Simulation summary

ordered Hf0.8Zr0.2Se1.2Te0.8 [P3m1], neutral Te vacancy defect (site 3 of 4), 45-atom cell, chemical potentials of the pure elements by rVV10 → formation energy 2.27 eV
TiNbZn2 [P4/mmm], neutral N interstitial, 32-atom supercell by HSE06 → density of states within about 0.4 eV of the Fermi level 0.438 states/eV per atom
Hf2Pt9Zn [P4/mmm], substitutional Zr on the Hf site, site fraction 1/8 by r2SCAN → lattice constant a 3.984 Å, lattice constant c 11.83 Å, mean distance from the doped site to its 12 nearest neighbours 2.826 Å, change in volume per atom 0.105 %
ZrI2Cl [Ama2] by r²SCAN+SOC → density of states within about 0.4 eV of the Fermi level 0.436 states/eV per atom